r2SCAN+rVV10 run on OH-terminated α-cristobalite SiO2(101), 4.9 single SiOH/nm², reaction O-SiH2(NEt2)* + N2O → O-SiH(NEt2)(OH)* + N2 (oxidant's insertion; following O-H* + SiH2(NEt2)2 → O-SiH2(NEt2)* + HNEt2; the grafted Si is bonded to one O of the surface), 1.63 nm² cell finished: d(Si-O) of the new bond, product = 1.63 angstrom, d(H-O) of the new bond, product = 0.96 angstrom